Calculated properties

Crystal; Theory; Remark; Result
cyclo[C(CH₃)(SiH)CHCHCHCH]* → MeCp* + SiH* on Si-terminated PtSi(011) (b < a < c); rev-vdW-DF2; this method missed its lab check; E_TS − E_IS, with the adsorbed reactant as initial state 0.62 eV
CNC(CH₃)NC* → CNC(CH₂)NC* + H* on Rh(111); rev-vdW-DF2; this method missed its lab check; E_TS − E_IS, with the adsorbed reactant as initial state 1.54 eV
reaction Mo(C6H6)* → Mo(cyclo[CCHCHCHCHCH])* + H* on Mo(110); optB88-vdW//rev-vdW-DF2; the same calculation in rev-vdW-DF2 missed its lab check; E_TS − E_IS, with the adsorbed reactant as initial state 0.92 eV
reaction IrCp(CO)* → Ir(Cp)* + CO* on Ir(111); rev-vdW-DF2; this method missed its lab check; E_TS − E_IS, with the adsorbed reactant as initial state 0.06 eV
CH₃CH₂CH₂* → CH₃CHCH₂* + H* on Ru(10-11); r2SCAN+rVV10//rev-vdW-DF2; the same calculation in rev-vdW-DF2 missed its lab check; E_TS − E_IS, with the adsorbed reactant as initial state 0.18 eV
the reaction MoHCp2* → MoCp2* + H* on Mo/N-terminated β-Mo2N(001); optB88-vdW//rev-vdW-DF2; the same calculation in rev-vdW-DF2 missed its lab check; E_TS − E_IS, with the adsorbed reactant as initial state 0.31 eV
decomposition of NH₃* into NH₂* and H* over Ni/Si-terminated NiSi(010) (lattice constants ordered b < a < c); rev-vdW-DF2; this method missed its lab check; "E_TS − E_IS, with the adsorbed reactant as initial state 0.62 eV; transition-state energy referenced to the vapor-phase reactant -0.49 eV"
HCO* → CO* + H* step on ruthenium/silicon-terminated CsCl-type RuSi(110); r2SCAN+rVV10//rev-vdW-DF2; "the same calculation in rev-vdW-DF2 missed its lab check; the saddle is mainly another motion than the bond's breaking"; E_TS − E_IS, with the adsorbed reactant as initial state 0.42 eV
the reaction SiCl3F* → SiCl3* + F* on Co/Si-terminated CoSi(100); RPBE//rev-vdW-DF2; "DFT didn't follow the whole path; the reactant is unbound in this method, so this means little"; E_TS − E_IS, with the adsorbed reactant as initial state 0.48 eV
the reaction SiHI* → SiI* + H* on Si-terminated CoSi2(111); rev-vdW-DF2; this method missed its lab check; E_TS − E_IS, with the adsorbed reactant as initial state 0.73 eV
CH₃C* dissociation into CH₃* and C* on Ni(111); rev-vdW-DF2; this method missed its lab check; E_TS − E_IS, with the adsorbed reactant as initial state 1.95 eV
the reaction AlH(CH3)I* → AlH(CH3)* + I* on Al-terminated θ-CuAl2(001); RPBE//rev-vdW-DF2; an earlier saddle may be higher; "E_TS − E_IS, with the adsorbed reactant as initial state 0.12 eV; transition-state energy referenced to the vapor-phase reactant -1.13 eV"
BN* dissociation to B* and N* on the Al/Co-terminated CoAl(110) surface; optB88-vdW//rev-vdW-DF2; the same calculation in rev-vdW-DF2 missed its lab check; E_TS − E_IS, with the adsorbed reactant as initial state 1.50 eV
*C₂H₄ → *CH₂CH + *H on the N/Ti-terminated TiN(100) facet; RPBE//rev-vdW-DF2; the reactant is unbound in this method, so this means little; E_TS − E_IS, with the adsorbed reactant as initial state 1.39 eV
H elimination from adsorbed cyclo[CH₂CH₂CH₂CH₂CH₂] to adsorbed cyclo[CH₂CH₂CH₂CH₂CH] plus adsorbed H on the Si-terminated TaSi₂(10-12) surface; optB88-vdW//rev-vdW-DF2; "the same calculation in rev-vdW-DF2 missed its lab check; the barrier may be too low, as DFT didn't follow the whole path"; "E_TS − E_IS, with the adsorbed reactant as initial state 1.31 eV; transition-state energy referenced to the vapor-phase reactant 0.78 eV"
SiBr₃I(ads) → SiBr₂I(ads) + Br(ads) on hexagonal MoSi₂(10-11) (Si termination); r2SCAN+rVV10//rev-vdW-DF2; "the same calculation in rev-vdW-DF2 missed its lab check; the surface itself rearranges"; "E_TS − E_IS, with the adsorbed reactant as initial state 0.61 eV; transition-state energy referenced to the vapor-phase reactant -0.01 eV"
the reaction SiCl4* → SiCl3* + Cl* on W(110); r2SCAN+rVV10//rev-vdW-DF2; "the same calculation in rev-vdW-DF2 missed its lab check; the saddle is mainly another motion than the bond's breaking"; "E_TS − E_IS, with the adsorbed reactant as initial state 0.08 eV; transition-state energy referenced to the vapor-phase reactant -0.66 eV"
BN* dissociation to B* and N* on the Si-terminated NiSi₂(111) surface; rev-vdW-DF2; "this method missed its lab check; the surface itself rearranges"; E_TS − E_IS, with the adsorbed reactant as initial state 2.24 eV
decomposition of adsorbed Al(N(CH₃)₂)Cl to adsorbed AlCl and N(CH₃)₂ on the Al/Ir termination of IrAl(110); r2SCAN+rVV10//rev-vdW-DF2; the same calculation in rev-vdW-DF2 missed its lab check; E_TS − E_IS, with the adsorbed reactant as initial state 0.77 eV
CH₃CH₂CH₂CH₃* → CH₃CH₂CH₂CH₂* + H* on the Si-terminated Mo₃Si(110) surface; RPBE//rev-vdW-DF2; "the barrier may be too low, as DFT didn't follow the whole path; the reactant is unbound in this method, so this means little"; E_TS − E_IS, with the adsorbed reactant as initial state 1.34 eV
the reaction SiI3CH3* → CH3* + SiI3* on Si-terminated tetragonal WSi2(112); rev-vdW-DF2; "this method missed its lab check; only an estimate, as no saddle converged"; "E_TS − E_IS, with the adsorbed reactant as initial state 1.35 eV; transition-state energy referenced to the vapor-phase reactant 0.57 eV"
SiCl₃CH₂CHCH₂(ads) → CH₂CHCH₂(ads) + SiCl₃(ads) on IrSi(011) with Si termination, axes b < a < c; RPBE//rev-vdW-DF2; -; "E_TS − E_IS, with the adsorbed reactant as initial state 1.59 eV; transition-state energy referenced to the vapor-phase reactant 1.50 eV"
CNH* → NH* + C* on the Ni-terminated δ-Ni₂Si(100) surface (b < a < c); RPBE//rev-vdW-DF2; -; E_TS − E_IS, with the adsorbed reactant as initial state 2.01 eV
CH₃* → CH₂* + H* on the Al-terminated Al₃Ti(110) surface; optB88-vdW//rev-vdW-DF2; the same calculation in rev-vdW-DF2 missed its lab check; E_TS − E_IS, with the adsorbed reactant as initial state 1.08 eV